DFT results

| crystal | case | theory | total IAO charge on the outer water molecules [e] |
|---|---|---|---|
| [Mn(H2PO4)(OH)(H2O)4]⁺ in aqueous solution | octahedral, quintet, ligand bound by 1 phosphoryl O, protonated at phosphoryl O ×2; ligand, in any protonation state: phosphate | ωB97M-V/SMD//B3LYP-D4 with 12 explicit outer waters | 0.49 |